Calculated properties

Crystal, Space group, Functional, Result
UHg2PbO6, "R-3, #148", r2SCAN, nearest neighbours (U–O) 2.10 Å; nearest neighbours (Hg–O) 2.19 Å; nearest neighbours (Pb–O) 2.50 Å
Rb2NaZnF6, Fm-3m, r2SCAN, formation energy -2.7 eV per atom
Ac3YP2N6, "P-3m1, #164", r²SCAN shifted to the HSE06 gap, calculated onset above band gap 0.35 eV; onset of direct absorption at 10 per μm 2.90 eV; direct absorption at 589 nm 0.00 per μm; efficiency of an ideal solar cell 0.5 μm thick by direct absorption 12.8 %
NiAl2Cl8, C2/c, r²SCAN+U+rVV10 shifted to the HSE06 gap, refractive index at long wavelengths 1.72; electronic permittivity 2.96; refractive index at 589 nm 1.74; birefringence at long wavelengths 0.032; birefringence at 589 nm 0.036; Abbe number 40
SnIr2Ti2, "P4/mbm, #127", r2SCAN, elastic constant (C11) 267 GPa; elastic constant (C12) 182 GPa; elastic constant (C13) 113 GPa; elastic constant (C33) 375 GPa; elastic constant (C44) 78.4 GPa; elastic constant (C66) 66.3 GPa
AcCe2Cs3Te6, "C2/m, #12", r²SCAN+rVV10, net magnetic moment 0.0 μB per atom
Ca4AuAl, P21/m, r2SCAN, colour CIELAB (L*) 83; colour CIELAB (a*) -2; colour CIELAB (b*) 4; colour CIELAB (C*) 4
AlRuSc2, "P4/mmm, #123", r2SCAN, colour CIELAB (L*) 76; colour CIELAB (a*) 1; colour CIELAB (b*) 0.00; colour CIELAB (C*) 1